We ran r2SCAN+rVV10 on a Cl atom (bonded to Ga of the surface; accepting an H bond from O) of reacted SiMe3Cl (split into C3H10OSi (with OH from the slab, with no bond to the surface) and Cl (on Ga)) on GaN(10-10) with one OH on each surface Ga atom and one H on each surface N atom (adsorbed at a surface density of 1.01 × 10¹⁴ per cm²) (remark: other products may be lower) and found that its bond length Cl-Ga (to the surface) is 2.19 Å, its hydrogen-bond length from H to its acceptor (accepted from O) is 2.54 Å and its height above the adsorbate-free surface's top heavy atom is 0.4 Å.